Simulation summary

Tl2Ni3Se4 [Fmmm]
functional: DFT-r2SCAN
theoretical min. direct gap: 0.300 eV

Mg2Nb2O7 [C2/m]
functional: RS-DDH
theoretical min. direct gap: 6.191 eV